Simulation summary

the reaction MoF6* + SiI3* → MoF5* + SiFI3* on Si-terminated hexagonal MoSi2(10-11) | harmonic transition-state theory on rev-vdW-DF2 (remark: this method missed its lab check on barriers; the surface itself rearranges; a much lower path may exist; only an estimate, as no saddle converged; further bonds break past the saddle) | 300 °C reverse rate constant per site at unit coverages, log10(k/s⁻¹) -2.1
V_O+F near the SiO$_2$/relaxed Si$_{0.5}$Ge$_{0.5}$(001) interface, depth in a-SiO$_2$ = 0.0 Å, relative to interface 1 | HISS (remark: one site in one model; a metastable level in HSE06; its depth differs with its charge; the same calculation in HSE06 missed its lab check) | thermodynamic charge transition level ε(+1/0) referenced to the Si$_{0.5}$Ge$_{0.5}$ valence band maximum 0.70 eV | thermodynamic charge transition level ε(0/-1) referenced to the Si$_{0.5}$Ge$_{0.5}$ valence band maximum 0.79 eV
W (space group No. 229), random substitution of tungsten by chlorine, 12.0 for every 100 atomic sites of the perfect crystal | PBEsol (remark: the lattice partly rebuilt itself on relaxing) | root-mean-square displacement of atoms from their ideal lattice positions 0.28 Å | maximum principal strain relative to the perfect crystal at equal volume, in any cell, ±2 percentage points 0.4 %
Zn-substituted BeO in the zinc blende structure, with a Zn cation site fraction of 8.33%, fully relaxed Be$_{44}$Zn$_4$O$_{48}$ supercell, one special quasi-random structure | PBEsol (remark: not checked against measurements) | total energy difference with respect to the wurtzite phase 8.9 meV per formula unit
Ni$_2$Si (space group No. 62), scandium dopant on a silicon site | r2SCAN (remark: not checked against measurements) | defect formation energy of dissolved Sc, chemical potentials fixed by bulk Sc and bulk Si 0.65 eV
Si/Ti-terminated C54-TiSi$_2$(131) with one Si atom 0.5 Å below the surface replaced by Mo, indices refer to a cell with a < b < c | rev-vdW-DF2 | height of the molybdenum atom over the uppermost atoms of the pristine surface -0.51 Å | Mo offset from the lattice site 0.37 Å | r(Mo–nearest Si) 2.46 Å | r(Mo–nearest Ti) 2.56 Å | QTAIM charge of Mo -0.07 e | largest atomic displacement in the host lattice 0.28 Å
β-Ga$_2$O$_3$ (space group C2/m) doped with 1.6×10²¹ cm⁻³ Bi (4.17% substitution on the Ga sublattice), neutral dopant in a periodic supercell, site coordinated by 6 O, undoped r2SCAN lattice parameters, C$_s$ site symmetry, without SOC | TASK on r2SCAN geometries (remark: not checked against measurements) | doping-induced valence band edge shift (aligned at the host cores) -0.014 eV | Bloch spectral weight of the VB edge 90 % | atom-projected weight of Bi at the valence band edge E$_V$ 0.3 %
α-cristobalite SiO$_2$(101) surface with 4.9 single silanol groups per nm², band of the O-H stretch of hydrogen-bonded OH bonded to Si and Ta (one mode per cell) at the reacting site before the step Ta-O-H* + HfCl4 → Ta-O-HfCl3* + HCl (earlier: TaCl5 binds at O-H and loses Cl as HCl, then H2O replaces the grafted group's Cl with OH, releasing HCl (four times)), 1.6 nm² surface cell | PBEsol (remark: not checked against measurements) | absolute IR intensity A per cell (E-field perpendicular to the surface) 290 km/mol
CHOH adsorbed on (10$\bar{1}$5)-oriented Ru precovered with ethylbenzene at 1.8 × 10¹⁴ molecules/cm², 1.69 nm² cell, PhEt: ethylbenzene | rev-vdW-DF2 | smallest bond length between C of the adsorbate and Ru of the surface 2.05 Å | d(C–H) in the adsorbate 1.11 Å | d(C–O) in the adsorbate 1.40 Å | d(O–H) in the adsorbate 0.98 Å
amorphous gallium zinc oxide with an atomic Ga:Zn ratio of 2:1, O atom (bonded to 2 Ga and 1 Zn; 3.52 Å from the defect) at an O vacancy (charge +2; the missing O was bonded to 2 Ga and 1 Zn; nearest metals Ga at 2.0 Å, Ga at 2.3 Å, Zn at 2.5 Å, Ga at 3.1 Å and Ga at 3.4 Å) | LAK on r2SCAN geometries (remark: such values missed their lab check; a learned potential made the glass; includes a lasting rearrangement of the glass) | C_Q(¹⁷O) 4.36 MHz
monoclinic HfO2 (space group P21/c), Ba on Hf's site next to interstitial Cu, charge +1, spin 1, about C1 symmetry, nucleus: O with 1 O at 2.04 Å and 4 Hf at 2.14 to 2.75 Å, 4.88 Å from the atom with the most spin | PBEsol on HSE06 geometries | ¹⁷O Fermi contact term -30.0 MHz | anisotropic part b of the ¹⁷O hyperfine interaction (A∥ = a$_{iso}$ + 2b) -37.1 MHz | oxygen-17 quadrupole coupling constant (QCC) -5.89 MHz | Voronoi spin population of the atom 0.460 electrons
Ge(100)-(2×1), with one OH and one H on each dimer, and every OH on the same side of the row, Cl atom (no bond to the surface; accepting an H bond from O) of reacted Cl2 (split into Cl (on Ge) and Cl (with no bond to the surface)), coverage 0.78 per nm² | PBEsol ΔSCF on r2SCAN+rVV10 geometries (remark: other products may be lower) | Cl 2p3/2 core-level binding energy (CLBE, from the surface's pre-adsorption vacuum level, aligned to one measured peak) 201.90 eV
Ru(CO)4 adsorbed on Ru/Si-terminated CsCl-type RuSi(110) precovered with 5.1 Cl per nm², 0.97 nm² cell | r2SCAN+rVV10//rev-vdW-DF2 (remark: the same calculation in rev-vdW-DF2 missed its lab check on clean surfaces; the layer rearranges into a higher form than its reference, and a lower one may exist; it may split as it lands) | change in E$_{ads}$ with respect to the pristine surface (positive = less strongly bound) 0.31 eV
clean (111) surface of Rh, reaction TaCl5 → TaCl4* + Cl* (dissociative adsorption), 0.99 nm² supercell | r2SCAN+rVV10 (remark: r2SCAN+rVV10's magnetism here may be an artefact) | net Bader charge of the reacting Rh atom at the saddle point 0.08 e | net Bader charge of the reacting Ta atom at the saddle point 2.15 e | net Bader charge of the reacting Cl atom at the saddle point -0.47 e
CH$_3$CH$_2$OH(ads) → CH$_3$CH$_2$O(ads) + H(ads) on Mo(110) at a CH$_2$CHCHCH$_2$ precoverage of 1.8 nm⁻², supercell area of 1.12 nm² | RPBE//rev-vdW-DF2 (remark: the layer has a lower arrangement that the search missed; any barrier to entering the layer is left out) | TS energy vs. gas-phase reactant 0.38 eV
amorphous indium gallium oxide with an atomic In:Ga ratio of 1:2, 108 O atoms, defect-free, melt-quenched sample 7 | LAK on r2SCAN geometries (remark: such values missed their lab check; a learned potential made the glass) | overall mean magnitude of the ¹⁷O NMR quadrupolar coupling C_Q 4.25 MHz | site-averaged magnitude of the ¹⁷O NMR quadrupolar coupling C_Q (82 sites with 3 metal atoms in the first coordination shell) 4.67 MHz | site-averaged magnitude of the ¹⁷O NMR quadrupolar coupling C_Q (24 sites with 4 metal atoms in the first coordination shell) 2.72 MHz
gaseous SbCl2(NHtBu), name: (tert-butylamido)dichloroantimony | binary-encounter-Bethe (BEB) theory on G0W0 levels//ωB97X-D3(BJ) (remark: this method missed its lab check) | maximum total electron-impact ionization cross section 25.3 Å²
GaSb (F-43m) with C on 1.56% of the Sb sites (2.7×10²⁰ cm⁻³), periodic array of neutral dopants, at the undoped r2SCAN+rVV10 lattice, no spin-orbit coupling | TASK on r2SCAN geometries (remark: not checked against measurements) | L-valley energy relative to the conduction band minimum in the undoped host 0.217 eV | change in L-valley energy upon doping, measured from the conduction band edge 0.064 eV | E$_c$(0.81 ΓX) − E$_{CBM}$ in the undoped host 0.670 eV | Δ-valley shift with respect to the CB edge due to doping (valley at 0.81 of Γ→X) 0.130 eV
ordered Hf$_{0.5}$Zr$_{0.5}$O$_2$ (space group No. 7), complex of a carbon dopant on an oxygen site and a silicon dopant on a hafnium site, polar orthorhombic phase, Hf and Zr in alternate (001) planes, charge -2, at a 4-fold site of O, C1 symmetry, local vibrational mode: the 2nd highest of 3 | r2SCAN (remark: its lab check passed, but had no case like this; the structure may be metastable in r2SCAN) | vibrational frequency in the harmonic approximation 841 cm-1 | harmonic LVM frequency ω with ³⁰Si instead of ²⁸Si as the defect Si atom 836 cm-1
monoclinic HfO$_2$(010) sandwiched between W(110) electrodes, Hf atom (bonded to 5 O at 2.08 to 2.18 Å and 1 W at 3.15 Å; 4.3 Å from the defect's centre; 3.0 Å into the monoclinic HfO2(010) from the electrode's outer plane) at N on O's site (1.5 Å outside the electrode's outer plane) in a stack | LAK ΔSCF on r2SCAN geometries (remark: atoms' shifts narrowly missed their lab check; one small model of the interface; atoms move off their sites; without the defect, a final state screened by an electron from the metal, up to 1 eV under the poorly screened one; a final state screened by an electron from the metal, up to 1 eV under the poorly screened one; the frozen core made Hf's shifts 21% too large in test molecules) | E$_B$(Hf 4f, with defect) − E$_B$(Hf 4f, same atom without defect) -0.20 eV
Ir (space group No. 225), (111) cleavage with Ca replacing Ir atoms at the fracture plane, calcium sheet concentration 3.91/nm², equivalent to 1 in every 4 primitive planar cells, neutral supercell, split at an interlayer distance of 2.22 Å | r2SCAN | decohesion stress at 0.25 Å opening without atomic relaxation 31.4 GPa | decohesion stress at 0.45 Å opening without atomic relaxation 37.0 GPa | decohesion stress at 0.65 Å opening without atomic relaxation 34.8 GPa | decohesion stress at 0.9 Å opening without atomic relaxation 28.2 GPa | decohesion stress at 1.4 Å opening without atomic relaxation 15.0 GPa | decohesion stress at 2.2 Å opening without atomic relaxation 4.61 GPa
clean anatase TiO$_2$(101) surface, C atom (bonded to O, and to Ti of the surface) of intact adsorbed CO, adsorbed at a surface density of 0.86 × 10¹⁴ per cm² | r2SCAN on r2SCAN+rVV10 geometries (remark: less sure, as electrons probably drifted into a level that the hole pulls down) | final-state Bader charge of C, including the core-hole charge 0.81 e | Bader electron gain ΔN of the adsorbate in response to core ionization (overestimates the transferred charge) 0.59
gaseous NbPhCl4⁺, doublet, cation of: tetrachloro(phenyl)niobium | ωB97X-D3(BJ) | distance from the niobium centre to a ligand carbon atom 2.170 Å | distance from the Nb centre to the nearest ligand Cl atom 2.216 Å | largest Nb–Cl separation between centre and ligand 2.330 Å | minimum C-Nb-Cl angle 66 ° | maximum C–Nb–Cl valence angle 121 ° | smallest Cl–Nb–Cl bond angle 97 °
the reaction Al(Me-amd)Cl2* → AlCl2* + Me-amd* on Al/Cu-terminated η2-CuAl(001) (axes b < c < a), Me-amd: N,N'-dimethylacetamidinate | RPBE//rev-vdW-DF2 | transition-state energy relative to the adsorbed reactant 0.27 eV | TS energy vs. gas-phase reactant -0.32 eV
non-polar orthorhombic (Pbcn) HfO2 with Al on 12.5% of the cation sites and W on 6.25% of the cation sites, stress-free, one quasi-random Hf26Al4W2O64 cell | r2SCAN (remark: not checked against measurements) | shortest pseudocubic lattice parameter 4.840 Å | length of the middle pseudocubic axis 5.146 Å | length of the longest pseudocubic cell edge 5.680 Å
alpha-AlF3 (space group R-3c), interstitial Ag | r2SCAN (remark: the guest may have taken a host atom's site) | d$_{NN}$(Ag–F) at q = -1 2.40 Å
surface step Ni(CO)$_4$(ads) → Ni(CO)$_3$(ads) + CO(ads) on Al/Ni-terminated NiAl(110) with a preadsorbed CH$_3$ coverage of 5.3 nm⁻², supercell area of 0.94 nm² | RPBE//rev-vdW-DF2 (remark: any barrier to entering the layer is left out) | TS energy vs. gas-phase reactant 0.50 eV
B$_2$Zr (space group No. 191), gallium interstitial | optB86b-vdW on r2SCAN geometries (remark: not checked against measurements; may not be converged with the cell's size; it pushes an atom of B off its site) | solution energy of Ga relative to bulk Ga 7.82 eV
single Al adatom on Si(100)-(2×1), with one OH and one H on each dimer, and every OH on the same side of the row | transition-state theory on HSE06//r2SCAN+rVV10 with r2SCAN+rVV10's prefactor (remark: the same calculation in r2SCAN+rVV10 missed its lab check on barriers; the adatom is only metastable, as it can react with the surface; may depend on the cell and k-mesh) | jump rate per path in the next-easiest direction after the easiest at 25 °C 59 s⁻¹ | jump rate per path in the next-easiest direction after the easiest at 100 °C 11000 s⁻¹ | jump rate per path in the next-easiest direction after the easiest at 250 °C 4.1e+06 s⁻¹ | jump rate per path in the next-easiest direction after the easiest at 400 °C 1.1e+08 s⁻¹
gaseous tBu-dad, name: 1,4-di-tert-butyl-1,4-diazabutadiene | binary-encounter-Bethe (BEB) theory on G0W0 levels//ωB97X-D3(BJ) (remark: not checked against measurements) | energy of the electron-impact ionisation cross-section maximum 74 eV
Ge dangling bond (backed by three O) with added O near the interface of GeO2 on Ge(001), depth in a-GeO$_2$ = 3.6 Å, relative to interface 2 | TASK (remark: one site in one model; one charge is only metastable; a lower structure may be missing; the passivant also bonds to other atoms; its rebonding leaves an atom further out short of a bond; the same calculation in HSE06 missed its lab check) | +1/0 trap level above the germanium valence band edge -0.06 eV
reaction (EtCp)* → cyclo[C(CH2CH2)CHCHCHCH]* + H* on Al/Ru-terminated RuAl(110) | harmonic transition-state theory on optB88-vdW//rev-vdW-DF2 (remark: the same calculation in rev-vdW-DF2 missed its lab check on barriers) | log10 of the forward rate constant in s⁻¹ at 200 °C 7.4 | log10 of the forward rate constant in s⁻¹ at 300 °C 8.2 | log10 of the forward rate constant in s⁻¹ at 400 °C 8.9 | 300 °C reverse rate constant per site at unit coverages, log10(k/s⁻¹) 6.5